First-principles data

orthorhombic TaNb2 [Cmmm], Ta_Nb^0 (next to 4 Nb and 4 Ta), 24-atom cell, Ta-rich growth conditions / PET-OMAD-S (machine-learned potential) / formation energy: -0.02 eV
triclinic manganese tungstate (MnWO4) [P-1], Cu_Mn, 1 in every 6 substituted / DFT-PBEsol / density of states within about 0.4 eV of the Fermi level: 0.260 states/eV per atom / spin polarisation near the Fermi level: -0.48 % / net spin moment of the cell: 5.607 μB / largest spin moment on one atom: 3.963 μB